First-principles data

## Tl2Ga2SSe3 (P3m1)
PBE+D3(BJ) results
ΔHf: -0.3 eV per atom